First-principles data

compound, space group, system, functional, remark, result
gas-phase reaction P(OEt)3 → P(OEt)2 + OEt, -, -, a collision-limit estimate on r²SCAN-D4//PBE0-D3(BJ), not checked against measurements, "upper-bound log10 k(p→∞) at 200 °C, with k in s⁻¹ -18.5; upper-bound log10 k(p→∞) at 300 °C, with k in s⁻¹ -11.6; upper-bound log10 k(p→∞) at 400 °C, with k in s⁻¹ -6.7"
interstitial O in non-crystalline In-Zn oxide of metal ratio In:Zn = 1:3, -, "at a site where it rests at charge 0 as a peroxide ion, with O bonded to Zn at 1.98 Å, In at 2.18 Å, and O bonded to Zn at 1.94 Å, Zn at 2.08 Å, In at 2.27 Å", r2SCAN, "a learned potential made the glass; not checked against measurements, and a related check on crystals missed; one site in one model; includes a lasting rearrangement of the glass", (0/2-) CTL above the VBM 0.45 eV
gaseous MnOF2, -, name: difluorooxomanganese, CCSD(T)//ωB97X-D3(BJ), not checked against measurements, first VDE of the corresponding monoanion 3.82 eV
pristine anatase TiO2(001), -, "etch step CH3F(g) → CH3 (on 1 O) + F (on 1 Ti) (CH3F breaking its C-F bond), 1.28 nm² cell", HSE06-D3(BJ)//r²SCAN+rVV10, not checked against measurements; a higher saddle may lie on the way; the saddle covers only a later part of the step, intrinsic activation energy (relative to the adsorbed reactant) 1.41 eV; ΔETS (relative to the separated reactants) 0.66 eV
reaction Rh(acac)3* → Rh(CH3C(O)CC(CH3)O)(acac)2* + H* on Al/Rh-terminated RhAl(110), -, acac: acetylacetonate, RPBE//rev-vdW-DF2, -, energy of the activated complex relative to the reactant in the gas phase 2.49 eV
Hf0.5Zr0.5O2:Ge (18.8 cat%) in the monoclinic P21/c phase, -, "stress-free, one quasi-random Hf13Zr13Ge6O64 cell", r²SCAN+rVV10, the monoclinic phase is strongly distorted, average QTAIM atomic charge of Ge 2.52 e; average QTAIM atomic charge of Hf 2.72 e; average QTAIM atomic charge of Zr 2.69 e; average QTAIM atomic charge of O -1.33 e
the gas-phase oxidative addition CuI + NH3 → CuH(NH2)I, -, -, transition-state theory with Eckart tunneling on CCSD(T)//ωB97X-D3(BJ), "the same calculation in ωB97M-V missed its lab check on rates; a large T1 diagnostic; needs a change of spin, so may be far slower; may be far slower at low pressure; the pair may be trapped as a complex; a path in another spin may be far faster; its basis overbinds saddles with such heavy atoms, so the barrier is probably too low", log10 of the high-pressure-limit rate constant (cm³ molecule⁻¹ s⁻¹) for the triplet pathway at 100 °C -50.9; log10 of the high-pressure-limit rate constant (cm³ molecule⁻¹ s⁻¹) for the triplet pathway at 200 °C -42.8; log10 of the high-pressure-limit rate constant (cm³ molecule⁻¹ s⁻¹) for the triplet pathway at 300 °C -37.4; log10 of the high-pressure-limit rate constant (cm³ molecule⁻¹ s⁻¹) for the triplet pathway at 400 °C -33.5
amorphous Al2O3 with 7.2 OH per nm², -, "reaction OH* + HCOOH → O2CH* + H2O, 1.11 nm² cell", HSE06-D3(BJ)//r²SCAN+rVV10, not checked against measurements; one patch of a glass that a learned potential made; other bonds change too; the slab has a lower form, "reaction energy to the fully separated products, referenced to the separated reactants -0.13 eV; desorption energy of the gaseous by-product 1.04 eV"
4H-SiC (P63mc) doped with nitrogen to 3.0×10²¹ cm⁻³ (6.25% of the carbon sites), -, "periodic array of neutral dopants, site beside 4 Si (quasi-cubic), at the undoped r2SCAN lattice, site symmetry 3m, no spin-orbit coupling", LAK on r²SCAN geometries, "not checked against measurements; another form is close in energy, and other methods may prefer it", "VBM shift upon doping, with host-core alignment -0.084 eV; spectral weight retained by the valence band edge 93 %; N character of the VBM 1.0 %"
W, Im-3m, C trapped at a vacancy, PBEsol on rescaled r²SCAN geometries, not checked against measurements, log10 of the vacancy concentration per host atom required to trap 50% of the C at 100 °C -30.0; log10 of the vacancy concentration per host atom required to trap 50% of the C at 400 °C -16.8; log10 of the vacancy concentration per host atom required to trap 50% of the C at 800 °C -10.7
InGaZnO4, #10, "Zn_{In} defect, Ga and Zn ordered in rows, charge 0, spin 1/2, on the In site with 6 O at a mean 2.19 Å, about C2h symmetry, nucleus: In with 6 O at 2.16 to 2.23 Å, 2.18 Å from the atom with the most spin, mean of 2 alike", PBEsol on HSE06 geometries, the isotropic part lacks core polarization, isotropic hyperfine coupling constant a_iso for ¹¹⁵In -44.1 MHz; axial hyperfine parameter b for indium-115 (with A∥ = a + 2b) 0.54 MHz
amorphous In-Ga-Zn-O (In:Ga:Zn = 4:2:3), -, "In atom (neighbours O at 2.08, 2.08, 2.16, 2.19 and 2.22 Å; nearest metal In at 3.07 Å), defect-free, quenched sample 1", LAK ΔSCF on r²SCAN geometries, not checked against measurements; a learned potential made the glass, "EB(In 3d) − ⟨EB(In 3d, defect-free film)⟩ 0.24 eV"
"oxygen vacancy with incorporated chlorine near the interface of amorphous SiO2 on amorphous InGaZnO4, model 2", -, 0.5 Å into the amorphous InGaZnO4 from interface 2, r2SCAN, one site in one model; includes a wider rearrangement of the stack; not checked against measurements, "energy released on binding a free Cl atom, with the defect in charge state +1 both before and after 5.21 eV"
water-solvated [VO(HO2)(O2)(H2O)2] complex, -, "pentagonal bipyramidal, singlet, ligand bound by 3 O and 1 OH, protonated at coordinated O; ligand, in any protonation state: peroxide", ωB97M-V/SMD//B3LYP-D4 with 12 explicit outer waters, a species may have a lower form, net intrinsic atomic orbital charge of the outer-sphere water molecules 0.29 e
gaseous CH3Cl, -, name: chloromethane, ωB97M-V without VV10//ωB97X-D3(BJ), -, magnitude of the dipole moment 1.89 D; rotationally averaged electronic polarisability in the static limit 4.44 Å^3
dissociation of adsorbed SiF3I into SiF3* and I* on Si-terminated TaSi2(10-12), -, -, harmonic transition-state theory on rev-vdW-DF2, this method missed its lab check on barriers, log10 of the forward rate constant in s⁻¹ at 200 °C 10.1; log10 of the forward rate constant in s⁻¹ at 300 °C 10.5; log10 of the forward rate constant in s⁻¹ at 400 °C 10.8; reactive sticking coefficient at 300 °C (log10) -3.1